First-principles data

| compound | space group | functional | resistivity times mean free path along worst axis [×10⁻¹⁶ Ω m²] | spin polarisation of current [%] |
|---|---|---|---|---|
| CaLaSn | P4/nmm, no. 129 | r2SCAN | 69.3 | 83 |